{"compound": "wurtzite aluminum nitride", "space_group": "P63mc, no. 186", "system": "Na substitutional on Al, charge +2, spin 1, about C3v symmetry, nucleus: Al with 4 N at 1.86 to 1.89 Å, 1.89 Å from the atom with the most spin, mean of 6 alike", "method": "r2SCAN on HSE06 geometries", "remark": "the ground state is unsure; may be spin-contaminated; the isotropic part lacks core polarization", "²⁷Al isotropic hyperfine coupling constant [MHz]": -14.4, "²⁷Al anisotropic hyperfine constant b (A∥ = a + 2b) [MHz]": 0.45}